rev-vdW-DF2 predicts that surface-bound SiCl2SiCl3 on (210)-oriented HfSi (silicon termination, axial lengths b < c < a) (remark: some starts fell apart, so it may be short-lived) has a shortest bond from adsorbate Cl to surface Hf of 2.73 Å, a shortest bond from adsorbate Si to surface Hf of 2.55 Å, a longest Cl-Si bond length within the adsorbate of 2.26 Å and a Si-Si bond length within the adsorbate of 2.41 Å.

r2SCAN+rVV10 gives Si2Cl6 adsorbed on aminated monoclinic HfO2(001), with 3.8 bridging NH2 and 3.8 bridging OH per nm² (coverage 0.95 per nm², intact) (remark: the surface is metastable, as it has a lower form) a shortest bond from adsorbate Cl to surface Hf of 2.79 Å, a shortest bond from adsorbate Si to surface O of 1.67 Å, a shortest hydrogen bond (N-H···Cl, from the surface's H to the acceptor) of 2.21 Å, a largest change in Si-Cl bond length on adsorption of 0.310 Å and a largest change in Si-Si bond length on adsorption of 0.045 Å.